Calculated properties

## LaCu₃Rh₄O₁₂ (lanthanum copper rhodium oxide) (Im3̄)
r2SCAN meta-GGA results
r2SCAN gap without SOC: 0.05 eV